Computed values

Sr5Sn2P6 in Pbam, K on Sr's site
functional: a hydrogen-like model (on r²SCAN's band mass)
remark: a hydrogen-like estimate
acceptor ionization energy: 0.03 eV
distance of the deepest charge transition level from the closer band edge: 0.03 eV

Ag1 Sc1 Sn2 in P4/mmm
functional: r2SCAN
ρ: 7.50 g/cm³
formation energy with respect to competing phases: 55 meV per atom
E_coh per atom: 3.67 eV atom⁻¹
density of states at the Fermi level: 0.44 per eV per atom

Bi2 Ge1 S4 in R-3m
functional: r²SCAN+rVV10
mean atomic volume: 24.3 A^3/atom

cubic perovskite SrSiO3
functional: r²SCAN, averaged at 300 K, over all directions
mean hole effective mass mh*: 1.58 m_e

Cu1 Ga1 S1 Se1 in Cc
functional: r2SCAN
mean atomic volume: 20.1 A^3/atom

Cd1 Mg2 O6 W1 in R3
functional: an optimally tuned hybrid (PBE-based)
tuned short-range Fock exchange fraction α: 26.6 %
quadratic spread of the Wannier function used to tune the functional: 1.26 Å²

zinc-blende AlSb
functional: r²SCAN+rVV10
ΔEf: -0.23 eV atom⁻¹
experiment: formation enthalpy -50.2 kJ/mol

Y3Pd4Ga7 in C2/m, (010) surface
functional: r²SCAN+rVV10
work function φ: 4.25 eV

Gd1 K1 Te3 Zn1 in Cmcm
functional: r2SCAN
mean atomic volume: 34.0 A^3/atom

ZrTi3As2 in I4mm, (001) surface
functional: r2SCAN
surface energy per unit area: 1.74 J/m^2

Mg3HfCu8 in P3m1
functional: r2SCAN
mean atomic volume: 14.1 A^3/atom

Ge1 P4 Si1 Zn2 in I-4, Fe_Si defect
functional: r²SCAN, against HSE06's band edges
donor ionization energy ΔED from the conduction band edge: 1.61 eV
acceptor ionization energy: 0.72 eV
distance of the deepest charge transition level from the closer band edge: 0.72 eV

double perovskite Ca2AlNbO6
functional: r2SCAN
computed band gap: 4.03 eV

schreibersite (Fe3P)
functional: r2SCAN
max. atomic moment: 2.67 μB
Js: 1.79 T
spin polarization ratio at the Fermi energy (absolute value): 37 %
ferromagnetic stabilization energy relative to the lowest competing magnetic order: 49 meV per magnetic atom
experiment: ordered moment 1.25 μB (Fe3P type, for Fe, Fe(III) site, neutron diffraction), saturation magnetisation 1.19 T (tetragonal, 293 K)

Al3 Mn4 V2 in P-3m1
functional: r2SCAN
shear modulus of elasticity: 65 GPa
elastic modulus (E): 161 GPa

Al1 Bi1 S3 in Ama2, Co_i defect
functional: the study of a defect in DD-RSH-CAM (in r²SCAN+rVV10's lattice)
DD-RSH-CAM donor transition level below the conduction band minimum: 1.00 eV
EA − E_VBM of the defect (DD-RSH-CAM): 2.52 eV
DD-RSH-CAM depth of the defect's deepest level from the nearer band edge: 1.00 eV